Simulation summary

1. single Sn atom adsorbed at a close-packed step of Rh(100): r²SCAN+rVV10 (remark: this method missed its lab check on metal adatoms; the program warned about an electronic state; the slab's magnetism may be an artefact) Ead at the lower side of the step edge (isolated-atom reference, negative = stable) -6.020 eV
2. an extra Cl atom in amorphous W4N, in one cell, at the most stable site, with nearby atoms W 2.41, W 2.44, W 2.46, W 2.54, N 2.76, W 2.91, W 2.94 Å away, without zero-point energy: PBEsol on rescaled r²SCAN geometries (remark: not checked against measurements; a most stable site has a host atom moved to another place, and a lower one may have been missed; a learned potential made the glass) dissolution energy per atom from gaseous Cl₂ at the most stable site 0.71 eV